crystal & symmetry & system & method & remark & result \\
\hline
pristine TiN(100) & - & reaction [C5HF6O2]* + Ru(EtCp)2 → EtCp* + [C5HF6O2]Ru(EtCp)* (Ru(EtCp)2 = bis(ethylcyclopentadienyl)ruthenium) at a full inhibitor layer of hexafluoroacetylacetone (enol) (bound by Hhfac → C5HO2F6* + ½ H2; 2.8 per nm²), 1.78 nm² surface unit cell, gas-phase pressure of 10 Pa & transition-state theory on rev-vdW-DF2//r2SCAN+rVV10 & not checked against measurements; from a constrained structure, not a true saddle; its electronic state is in doubt; the final products' energy is unknown; with estimated vibrations & lg(r_net / s⁻¹) per site, competing pathways excluded, T = 150 °C -100.3; lg(r_net / s⁻¹) per site, competing pathways excluded, T = 250 °C -81.4; lg(r_net / s⁻¹) per site, competing pathways excluded, T = 350 °C -68.4 \\
a-SiO₂ surface at a coverage of 4.1 OH/nm² & - & band of the Si-O stretch of OH bonded to Si (mixed with the motion of the slab's own bonds; 2 modes per cell) at the reacting site after the step O-H* + Si(nPr)(OMe)3 → O-Si(nPr)(OMe)2* + MeOH, in-plane cell area of 1.5 nm² & r2SCAN+rVV10 & such values missed their lab check in r2SCAN+rVV10; one small patch, and a learned potential made the glass; the product may have lower forms; less sure, as it couples to atoms that were held & intensity-weighted average harmonic wavenumber 963 1/cm; harmonic frequency with H replaced by D 968 1/cm \\
(111) face of bare copper & - & ordered monolayer of the alcohol C18H38O (R-OH → RO* + ½ H2, R = octadecyl), 1-molecule cell, 3.64 molecules/nm² & rev-vdW-DF2 & - & number of gauche defects in the tails 0 per cell; mean number of adsorbate–substrate bonds 3 per molecule; average O–Cu bond length (molecule–surface) 2.04 Å \\
cyclo[CH(SiH₃)CHCHCHCH] on Si-terminated IrSi(011) (axes b < a < c) & - & - & rev-vdW-DF2 & some starts fell apart, so it may be short-lived & shortest C-Si distance (adsorbate C, surface Si) 1.92 Å; shortest C-Ir distance (adsorbate C, surface Ir) 2.34 Å; d(Si–H) in the adsorbate 1.49 Å; d(Si–C) in the adsorbate 1.89 Å; maximum C-C bond length within the adsorbate 1.56 Å \\
Nb & - & after r2SCAN structural relaxation & LAK + Boltzmann transport with a constant mean free path & the same calculation in r2SCAN missed its lab check & low-field Hall coefficient R0 at T = 295 K 0.945 ×10⁻¹⁰ m³/C \\
gas-phase dissociative electron attachment e⁻ + GeH3(OSiMe3) → GeH2(OSiMe3)⁻ + H & - & - & PBE0-D3(BJ)//ωB97X-D3(BJ) & not checked against measurements & thermodynamic threshold (T = 0 K) 1.50 eV \\
amorphous 5:1:6 indium-gallium-zinc oxide & - & Ga atom (bonded to 4 O; 3.94 Å from the defect) at interstitial H (charge +1; as a hydroxyl; nearest metals Zn at 2.3 Å, In at 2.4 Å, In at 2.5 Å, Zn at 2.6 Å and In at 3.0 Å) & DFT-r2SCAN & such values missed their lab check; a learned potential made the glass & ⁷¹Ga quadrupole coupling C_Q (eQV_zz/h) 18.7 MHz; quadrupolar asymmetry parameter ηQ 0.06 \\
bare Mo(110) & - & reaction BuCCH → C6H9* + H* (by C-H scission; BuCCH = 1-hexyne), 1.12 nm² cell, gas at 10 Pa & transition-state theory on rev-vdW-DF2//r2SCAN+rVV10 & this method missed its lab check on sticking probabilities & Arrhenius activation energy of the surface reaction starting from the adsorbed state at 250 °C 0.95 eV; common logarithm of the forward reaction rate coefficient (per second, from the adsorbed state) at 250 °C 4.3; log10 of the rate constant of the reverse reaction in s⁻¹ at 250 °C 3.1; log10 of the probability of reaction per gas-surface collision at 250 °C 0.0 \\
Ru(0001) at a terrace loading of 4.0 F/nm² & - & etch step *RuO + *F → RuOF(g) (the Ru is an adatom, and takes F from the terrace), surface area of 1.01 nm² per cell & transition-state theory on rev-vdW-DF2//r2SCAN+rVV10 & not checked against measurements; a higher saddle may lie on the way; a structure isn't fully relaxed; its electronic state is in doubt; the products lie above the transition state & log10 of the rate constant of the barrier-crossing step at 25 °C, with k in s⁻¹ 3.5; log10 of the rate constant of the barrier-crossing step at 250 °C, with k in s⁻¹ 7.6; log10 of the rate constant of the barrier-crossing step at 600 °C, with k in s⁻¹ 9.8 \\
reaction Al(N(CH3)2)2(Cp)* → Al(N(CH3)2)(Cp)* + N(CH3)2* on Al-terminated θ-CuAl2(001) & - & - & r2SCAN+rVV10//rev-vdW-DF2 & this method puts whole depositions too far uphill & reaction energy E_rxn, non-interacting separate adsorbates -0.04 eV \\
CH2NCCH adsorbed on Ni/Si-terminated NiSi(111) & - & - & rev-vdW-DF2 & - & shortest C-Si distance (adsorbate C, surface Si) 1.89 Å; shortest C-Ni distance (adsorbate C, surface Ni) 2.21 Å; shortest N-Si distance (adsorbate N, surface Si) 1.84 Å; d(C–H) in the adsorbate 1.10 Å; intra-adsorbate C–C bond length 1.41 Å; longest intra-adsorbate C-N bond length 1.46 Å \\
InGaZnO₄ & P2/m, no. 10 & V_Ga–V_O complex, ordered cation arrangement, most stable geometry at each charge q & DD-r2SCAN & not checked against measurements & (0/-) charge transition level above the VBM 1.77 eV; pressure dependence of the (0/-1) level above EV, d(ET − EV)/dP -5 meV/GPa; pressure derivative of the (0/-1) level depth below the conduction-band minimum 28 meV/GPa \\
amorphous 2:1:1 indium-gallium-zinc oxide & - & O atom (neighbours Ga at 1.91 Å (which has 4 O), Ga at 1.94 Å (4 O), Zn at 2.16 Å (4 O), In at 2.31 Å (5 O)), pristine structure from quench run 1 & HSE06 ΔSCF on r2SCAN geometries & not checked against measurements; a learned potential made the glass & O 1s XPS binding energy shift vs. the mean over O atoms in the defect-free film 0.50 eV \\
TaP & I4₁md, no. 109 & free-standing 0.65 nm thick (112) film, 6-atomic-layer slab, asymmetrically terminated, topmost layer Ta & RPBE on rescaled r2SCAN geometries & functionals differ widely on its moments & maximum atomic magnetic moment 0.13 μ_B; min. on-site moment μ_min (negative if antiparallel to μ_max) 0.00 μ_B; signed sum of atomic magnetic moments in the 12-atom cell 0.26 μ_B \\
reaction 2 Co(iPr-amd)2(g) + 9 Al(N(CH3)2)3(g) → Co2Al9(s) + 17 CH3CHCH2(g) + 35 HCN(g) + 93/2 H2(g) & - & iPr-amd: N,N'-diisopropylacetamidinate & rev-vdW-DF2 & this method missed its lab check, putting depositions too far uphill & reaction energy from total electronic energies 81.55 eV; reaction free energy ΔG(T = 200 °C, pi = 1 bar for each gas) 6.95 eV; reaction free energy ΔG(T = 300 °C, pi = 1 bar for each gas) -5.78 eV; reaction free energy ΔG(T = 400 °C, pi = 1 bar for each gas) -18.57 eV \\
bare tungsten(110) & - & reaction [C4H11O3P]* + Mo(CO)6 → [C4H11O3P]Mo(CO)5* + CO at a full inhibitor layer of butylphosphonic acid (bound by BuPO3H2 → PC4H10O3* + ½ H2; 5.4 per nm²), 1.48 nm² surface unit cell, gas-phase pressure of 10 Pa & transition-state theory on optB88-vdW//r2SCAN+rVV10 & not checked against measurements; from a constrained structure, not a true saddle; the final products' energy is unknown; with estimated vibrations & lg(r_net / s⁻¹) per site, competing pathways excluded, T = 150 °C -59.8; lg(r_net / s⁻¹) per site, competing pathways excluded, T = 250 °C -48.9; lg(r_net / s⁻¹) per site, competing pathways excluded, T = 350 °C -41.4 \\
alpha-Al₂O₃ & - & Br_O, total magnetization (μB): 0 for q = +1, 1 for q = 0 & DFT-HSE06 & one charge is never the lowest (negative U); one vibration describes it poorly; from an extrapolated curve; such values missed their lab check & dimensionless Huang–Rhys coupling constant S for the defect relaxing in charge state 0 from its charge +1 geometry 67 \\
gas-phase ligand exchange Mo(CH2CHCH2)Cp(CO)2 + Al(CH3)3 → Mo(CH2CHCH2)(CH3)(CO)2 + Al(CH3)2Cp & - & - & ωB97M-V//ωB97X-D3(BJ) & not checked against measurements & relative enthalpy ΔH of the singlet TS in step 1 of 2 at 298 K (separated reactants as zero) 147.4 kJ/mol \\
gaseous TiF3Cl & - & name: chlorotrifluorotitanium & binary-encounter-Bethe (BEB) theory on Hartree-Fock orbitals with an ωB97M-V threshold & not checked against measurements; Hartree-Fock's electronic state may differ from DFT's & Maxwellian electron-impact ionization rate coefficient at Te = 2 eV 5.2e-17 m³/s; Maxwellian electron-impact ionization rate coefficient at Te = 3 eV 6.4e-16 m³/s; Maxwellian electron-impact ionization rate coefficient at Te = 5 eV 5.8e-15 m³/s; Maxwellian electron-impact ionization rate coefficient at Te = 10 eV 4e-14 m³/s \\
CHCHCH* → C₂H₂* + CH* on Si-terminated CoSi₂(111) & - & - & optB88-vdW//rev-vdW-DF2 & the same calculation in rev-vdW-DF2 missed its lab check & activation energy (Ea) relative to the adsorbed reactant state 1.34 eV \\
3C-SiC & - & Li_C, q = +3, Li displaced from the lattice site on relaxation, similar to a vacancy–interstitial complex, without phonon–carrier scattering & HSE06 (partly with r2SCAN force constants) + T-matrix and Boltzmann transport & the same calculation in r2SCAN missed its lab check on dopants that give free carriers; the defect's scattering is probably a little low; may not be converged in the phonon mesh; rough, as it's largely extrapolated to long waves; from a small supercell, whose images affect the defect strongly & lattice thermal conductivity κL (300 K, 1e21 defects/cm³) 89.0 W/m·K \\
F at an interstitial site in amorphous Ga-Zn oxide (Ga:Zn = 5:1 at. ratio) & - & fluoride site at q = -1, F–Ga bond lengths 1.98 and 2.06 Å, Fermi level at the CBM, referenced to ½F₂ & HISS & a learned potential made the glass; not checked against measurements; one site in one model & formation energy in charge state -1 -3.88 eV \\
M-phase (P21/c) HfO₂ (-101) film with 8 layers of metal ions and vacuum on both sides & - & 3 HCl(ads) per side per cell, cell area 35 Å² & one-shot HSE06 on r2SCAN+rVV10 orbitals and geometries & this method missed its lab check; some molecules are loosely bound and turn easily; sensitive to the arrangement of H; the k-mesh can miss a band edge & IE from the bulk valence band edge (two-face mean) 8.73 eV \\
single NbOBr₂ sheet adopting the NbOI₂ crystal structure & - & uniform polarization reversal at fixed lattice & HSE06 on r2SCAN+rVV10 geometries & not checked against measurements; not at this method's own saddle & switching barrier 35.95 meV per 8-atom cell \\